HSE06 gives GePtSn2Sr [No. 107] a calculated energy band gap of 0.00 eV.
HSEsol predicts that a nanosheet of Se2Ta has a density of states within about 0.2 eV of the Fermi energy of 0.491 states/eV per atom.
PET-OMat-S (machine-learned potential) gives Bi2SrZn2 [No. 139] a formation energy per atom of -0.29 eV atom⁻¹.
r2SCAN+rVV10 gives Co3Ir2Ni3 [No. 25] ((1,1) superlattice) (remark: doubtful: it includes the strain energy of another functional's geometry) a formation energy per atom of 0.00 eV atom⁻¹.
r2SCAN+D3(BJ) gives NbSeS [P3m1] (3 + 3 superlattice) a volume per atom of 20.5 Å^3/atom.
SevenNet-l3i5 (machine-learned potential) gives MoWB4 [R-3m] (2 + 2 superlattice) a volume per atom of 9.3 Å^3/atom.
HSE06 gives GeSiY [No. 191] ((3,3) superlattice) a formation energy per atom of -0.49 eV atom⁻¹.
BEEF-vdW gives CoRu3Sc2 [No. 166] (remark: doubtful: it includes the strain energy of another functional's geometry) a formation energy per atom of -0.34 eV atom⁻¹.
TM predicts that CoRh3 [No. 221] (remark: doubtful: it includes the strain energy of another functional's geometry) has a formation energy per atom of 0.06 eV atom⁻¹.
PBEsol+DMFT gives HfTe4V [No. 164] ((2,2) superlattice) a calculated energy band gap of 0.00 eV.
PET-OMat-S (machine-learned potential) gives CoGe2Ni3 [No. 99] a volume per atom of 12.3 Å^3/atom.
SCAN+rVV10 gives HNbSe2 [No. 160] a volume per atom of 16.9 Å^3/atom.